First-principles data

When a neutral N interstitial in Ta3NbS8 [Pmm2] (24-atom cell, from the pure elements) is calculated with MACE-MPA-0 (machine-learned potential) (remark: doubtful: it includes the strain energy of another functional's geometry), the E_f is 1.99 eV.
We ran GGA-PBE on a neutral Be-on-Ge antisite in Li2Be2GeS [#99] (24-atom cell, from the pure elements) and found that its E_f is 1.87 eV.
We ran r²SCAN on a neutral Pd vacancy (next to 3 Ca and 6 Pb) in CaPdPb [#189] (27-atom cell, from the pure elements) and found that its E_f is 1.26 eV.
We ran r²SCAN on a neutral Li vacancy in LiC [#71] (32-atom cell, C-rich) (remark: doubtful: it includes the strain energy of another functional's geometry) and found that its E_f is 4.29 eV.
When a neutral Si vacancy (next to 4 Ge) in ordered Ge0.375Si0.625 [#38] (32-atom cell, Ge-rich) is calculated with r²SCAN (remark: doubtful), the E_f is 2.93 eV.
We ran rev-vdW-DF2 on a neutral native Se interstitial in ordered W0.5Mo0.5Se2 [#12] (24-atom cell, from the pure elements) (remark: doubtful: the cells may differ in a second way, such as a distortion that only some of them made, so their differences needn't come from the stated change) and found that its E_f is 3.35 eV.
We ran GGA-PBEsol on a neutral Ge-on-Si antisite (next to 4 Ge, 3 Nb, 1 Si and 2 W) in NbWGeSi3 [#6] (24-atom cell, from the pure elements) and found that its E_f is 0.48 eV.
We ran MACE-MPA-0 (machine-learned potential) on a neutral native Ca interstitial in CaBe2As2 [#164] (45-atom cell, from the pure elements) and found that its E_f is 0.91 eV.
When a neutral H interstitial in rhombohedral BiAlO3 [R3c] (40-atom cell, from the pure elements) is calculated with PBE+D3 (remark: doubtful: it includes the strain energy of another functional's geometry), the E_f is 2.28 eV.
We ran GGA-PBEsol on a neutral Sn-on-P antisite in InSnPBr [#160] (28-atom cell, from the pure elements) and found that its E_f is 0.56 eV.
We ran PET-OMat-S (machine-learned potential) on neutral Li in an interstitial position in ordered Si1.5Ge0.5C [#4] (24-atom cell, from the pure elements) and found that its E_f is 1.17 eV.
When a neutral As-on-Ga antisite in ordered Ga0.5Al0.5As0.5Sb0.5 [#160] (under +0.8% of biaxial strain in the (0001) plane (on the ordered crystal's own axes), 28-atom cell, from the pure elements) is calculated with GGA-PBE (remark: doubtful), the E_f is 1.29 eV.
When a neutral W vacancy in TiWTaC3 [Imm2] (30-atom cell, from the pure elements) is calculated with GGA-PBE (remark: doubtful: it includes the strain energy of another functional's geometry), the E_f is 2.92 eV.
We ran PBE+D3(BJ) on a neutral Sb-on-Te antisite (site 3 of 6) in Bi3SbTe6 [#1] (30-atom cell, from the pure elements) and found that its E_f is 0.74 eV.
We ran r²SCAN on a neutral Ga vacancy (site 2 of 3) in ordered Ga0.5Al0.5As [#8] (36-atom cell, from the pure elements) and found that its E_f is 3.89 eV.
When a neutral B vacancy in RuB2-type OsB2 (24-atom cell, B-rich) is calculated with GGA-PBE, the E_f is 0.90 eV.